Calculated properties

RPBE on r2SCAN+rVV10 geometries predicts that a shorted FeCAP made of (111)-oriented Pca21 Hf0.5Zr0.5O2 and Ru(0001) electrodes (6 cation planes thick, ordered alloy, hcp Ru strained to fit the film, abrupt single-domain model, polarization counted from cubic fluorite, with 1/2 O added and 1/2 H added for each outermost cation at its top interface, polarized away from the top interface) (remark: not checked against measurements; includes any change in the interface's reconstruction) has an energy change from the stoichiometric interface (relative to O2 and H2 at 0 K, uncorrected) of -2.09 eV per OH added.